Relaxed structures from a DFT study of these cases:
- an O vacancy with added S near the interface of amorphous Al2O3 on amorphous In3GaZn2O8
- an O vacancy near the interface of amorphous Al2O3 on amorphous In3GaZn2O8

They can include metastable forms and reference structures, such as a clean host or a free molecule. Learned potentials proposed many of the starting structures, and made any amorphous part.

A periodic cell (Al52Ga10In30O158Zn20), relaxed in r2SCAN:
270
Lattice="11 0 0 0 11 0 0 0 26.1985" pbc="T T T"
O 7.525 9.459 0.244
O 0.334 10.035 0.183
In 8.2 3.551 0.351
O 5.43 7.104 0.402
In 2.5 3.711 0.597
Zn 3.62 0.295 0.734
Zn 6.974 0.25 0.81
Ga 5.665 5.248 0.977
O 9.098 5.233 1.018
O 5.96 3.215 1.104
In 3.414 7.438 1.119
In 9.387 9.118 1.08
O 1.276 7.699 1.17
O 3.79 5.2 1.364
In 0.017 5.996 1.427
Zn 0.001 2.398 1.609
O 9.13 2.283 1.683
O 3.226 9.664 1.735
O 3.244 2.016 1.856
Zn 1.282 9.701 1.96
O 0.939 3.988 2.26
O 5.825 0.117 2.39
O 9.355 7.507 2.413
O 0.77 0.746 2.532
O 8.784 10.567 2.53
In 5.29 2.116 2.744
O 6.383 5.663 2.724
Zn 8.32 5.788 2.722
O 3.903 7.252 3.17
Ga 2.265 1.478 3.384
Zn 4.104 5.216 3.351
Zn 8.825 2.787 3.496
Ga 10.225 0.087 3.557
O 0.147 9.427 3.608
In 4.204 9.478 3.585
O 0.471 6.501 3.655
O 7.114 2.016 3.914
O 9.336 4.568 4.074
Ga 10.097 7.736 4.114
In 7.181 10.718 4.125
O 4.646 3.516 4.164
O 3.563 0.448 4.255
In 0.519 4.426 4.333
Zn 2.254 7.1 4.3
O 6.054 8.954 4.287
O 10.014 1.578 4.606
O 2.541 5.244 4.738
In 6.231 6.899 4.655
O 1.631 2.501 4.784
O 8.397 7.154 5.016
O 2.878 8.731 5.181
Zn 1.089 9.442 5.341
O 8.843 10.238 5.469
In 6.332 2.93 5.622
In 3.163 3.653 5.8
O 6.656 5.043 5.803
O 10.733 8.1 5.891
Zn 4.309 0.575 6.042
O 6.331 0.569 6.01
In 8.784 5.148 6.085
In 9.011 1.147 6.401
O 4.961 6.911 6.366
Zn 1.102 1.452 6.499
O 10.981 4.774 6.508
O 4.586 2.466 6.709
O 8.163 3.1 6.775
In 8.75 8.512 6.797
O 1.235 10.592 6.827
Zn 0.28 6.635 7.128
In 3.786 8.376 7.138
O 2.057 2.885 7.421
Zn 5.616 5.495 7.507
O 9.275 6.568 7.663
O 4.184 10.456 7.663
O 10.565 1.637 7.795
O 1.72 7.793 7.848
O 7.037 8.861 7.937
In 6.259 10.881 8.118
Ga 0.903 9.475 8.221
O 8.111 0.748 8.256
In 0.234 3.581 8.381
O 4.149 4.743 8.623
In 3.772 2.691 8.701
In 7.645 2.968 8.885
O 10.126 9.388 8.85
O 6.817 4.982 9.045
O 5.768 2.002 9.242
O 4.218 8.147 9.247
Zn 8.636 5.758 9.32
In 9.655 0.564 9.572
O 9.49 3.999 9.572
Zn 2.395 7.469 9.822
In 6.429 8.144 9.802
O 1.702 9.675 9.875
In 3.739 10.262 9.948
O 1.576 3.711 9.959
O 3.126 1.282 10.051
O 5.907 10.19 10.225
O 0.549 6.898 10.406
Ga 10.177 8.14 10.359
In 4.987 5.029 10.504
O 8.498 7.351 10.468
O 8.147 1.832 10.737
O 0.049 1.513 10.771
Zn 6.149 1.846 11.166
Ga 1.926 2.184 11.155
O 3.249 6.228 11.214
O 6.033 6.646 11.277
Zn 0.742 10.622 11.292
In 1.443 5.173 11.47
O 10.207 9.475 11.691
In 9.467 3.06 11.766
O 5.334 3.527 11.979
O 3.694 9.44 11.974
Zn 7.866 6.483 12.227
Zn 5.623 10.217 12.281
O 1.864 0.677 12.447
O 2.471 3.491 12.366
In 4.474 7.463 12.493
O 10.844 4.412 12.552
O 8.085 4.574 12.609
O 5.507 0.987 12.717
O 6.212 8.598 12.952
O 9.954 1.577 13.445
Ga 10.054 8.79 13.427
O 5.19 3.597 13.471
O 8.684 7.566 13.634
O 0.779 8.23 13.711
In 2.542 9.588 13.732
Ga 0.722 1.241 13.787
Zn 3.234 3.61 14.091
O 3.349 7.634 14.139
Ga 6.03 1.658 14.307
Al 0.168 4.268 14.268
Al 7.963 4.259 14.32
O 7.618 2.565 14.613
O 1.103 2.803 14.691
O 1.421 5.419 14.655
In 7.233 8.847 14.697
O 1.202 10.815 14.798
O 9.467 9.861 14.879
Al 1.014 7.091 15.042
O 6.736 10.891 14.995
O 9.613 4.59 15.101
In 9.032 1.052 15.284
O 7.312 5.597 15.338
O 10.395 7.281 15.828
O 3.249 9.524 15.802
O 4.1 5.874 15.927
O 5.744 7.75 15.934
O 5.273 1.642 16.04
Al 8.954 6.228 16.003
Al 3.749 7.72 15.954
O 3.068 3.543 16.13
Al 5.785 5.874 16.334
O 2.035 7.121 16.438
Al 9.905 8.941 16.383
Al 1.907 10.503 16.428
Al 1.254 2.622 16.519
Al 2.445 5.301 16.503
O 10.449 2.111 16.615
O 8.238 8.213 16.657
Al 6.315 0.309 16.778
O 2.12 1.166 16.936
O 8.145 0.295 17.034
Al 4.54 2.95 16.994
O 0.706 4.296 17.061
O 0.372 9.695 17.069
O 5.779 4.202 17.156
Al 9.873 3.699 17.281
O 8.973 5.288 17.522
Al 6.59 8.231 17.514
O 5.629 9.843 17.479
O 8.162 2.989 17.612
O 6.653 6.379 17.945
O 4.017 7.783 17.941
Al 7.332 4.516 18.001
O 2.638 10.274 18.285
Al 8.078 1.432 18.369
O 2.629 5.316 18.357
Al 4.168 9.443 18.382
O 4.085 2.224 18.516
O 6.383 1.069 18.651
Al 2.555 1.188 18.77
Al 0.917 9.603 18.793
O 1.419 2.593 18.856
Al 1.194 4.411 18.997
Al 2.844 6.949 18.975
O 10.168 3.507 19.126
O 1.439 7.985 19.289
O 6.857 8.478 19.272
O 10.217 9.087 19.336
O 0.104 5.751 19.449
O 9.301 0.973 19.535
O 0.77 0.245 19.592
Al 10.879 1.916 19.572
Al 7.253 6.759 19.677
O 7.538 4.708 19.797
Al 5.114 1.596 19.869
Al 9.482 5.027 19.906
Al 10.706 7.421 19.926
O 8.962 6.786 20.028
O 4.54 9.42 20.141
Al 9.463 10.351 20.266
O 3.414 0.873 20.414
Al 6.314 9.716 20.462
O 3.542 6.725 20.633
O 5.929 2.856 20.94
O 1.855 4.299 20.881
O 6.037 6.343 20.912
O 7.968 10.05 21.041
O 5.814 0.396 21.148
O 0.379 1.933 21.318
Al 6.224 4.597 21.25
Al 3.681 10.374 21.417
Al 0.864 0.221 21.483
O 1.956 9.831 21.504
O 9.854 4.63 21.612
Al 2.933 5.449 21.652
O 0.1 7.427 21.662
Al 4.904 7.459 21.744
O 10.329 10.441 21.784
Al 1.356 3.112 22.071
O 6.155 8.756 22.06
Al 6.553 1.676 22.21
O 4.356 4.545 22.247
Al 1.65 8.153 22.377
Al 0.092 5.757 22.521
O 3.533 8.41 22.594
O 8.188 2.289 22.67
Al 7.594 9.556 22.684
O 7.197 4.821 22.8
O 1.882 6.308 22.791
O 2.718 2.362 22.968
Al 8.838 4.09 22.961
O 4.024 10.945 23.171
O 0.644 4.058 23.334
O 0.986 0.384 23.433
O 7.061 0.071 23.543
Al 4.124 3.3 23.455
O 8.977 8.878 23.527
Al 10.434 9.989 23.462
O 5.566 2.279 23.631
O 5.08 6.704 23.564
Al 2.643 0.8 23.817
O 9.777 5.854 23.767
O 0.719 8.785 23.875
Al 6.482 5.791 24.11
Al 8.524 1.486 24.242
Al 4.075 8.022 24.217
Al 5.418 10.869 24.293
Al 9.2 7.338 24.439
O 9.819 0.322 24.595
O 9.336 3.34 24.602
O 7.477 7.107 24.807
O 5.326 9.165 24.826
Al 0.058 3.824 24.95
O 3.961 3.352 25.237
Al 0.541 0.58 25.352
O 6.419 4.622 25.447
O 2.765 7.983 25.354
O 2.365 0.532 25.498
Al 5.645 2.581 25.545
O 7.428 1.8 25.622
Al 0.961 8.366 25.631
O 5.17 0.77 25.808
O 10.209 7.726 25.823
Al 6.495 8.231 25.794
O 0.507 2.314 25.854
O 0.944 4.956 25.964
